According to HSE06 hybrid DFT, a nanosheet of CdI2 has an electron affinity of 3.61 eV.
According to PET-OMat-S (machine-learned potential), In4Te2SeS (space group Cm) (remark: without LO-TO splitting) has a highest optical phonon frequency at Γ of 275 cm-1.
According to PET-MAD-S 1.6 (machine-learned potential), CsLi3O2 (space group P-3m1) has a lowest optical-branch frequency at the BZ center (negative for an imaginary mode) of -28.83 cm-1.
According to AM05, Y2In3N5 (space group R-3m) (remark: doubtful) has a reciprocal of the direction-averaged inverse hole effective mass of 0.693 m0.
According to PBE+D3(BJ), Ga4TeSe3 (space group P3m1) (-1% biaxial strain in the (0001) plane) has a strain component in the direction normal to (0001) of 0.529 %.
According to DFT (PBEsol), HfZr3Se8 (space group P-4m2) has a computed E_g^dir of 0.257 eV.
According to HSE06@PBE, Li2LuCl5 (space group I4/m) (-2.25% [110] uniaxial strain, lateral dimensions fixed) has a computed E_gap of 6.29 eV.
At the PET-OMat-S (machine-learned potential) level, WMoN2 (space group P3m1) (-2.4% biaxial strain in the (0001) plane) shows a cell volume per atom of 9.8 A^3/atom.